First-principles data

We ran HISS on a regular O atom near the interface of SiO2 on Si0.5Ge0.5(001) strained to Si (0.5 Å into the amorphous SiO2 from interface 2, total charge +1, reaction: H in a bond of the channel → H on the interface's O) (remark: one path at one site in one model; not checked against measurements) and found that its energy of reaction (final minus initial state) is 0.29 eV.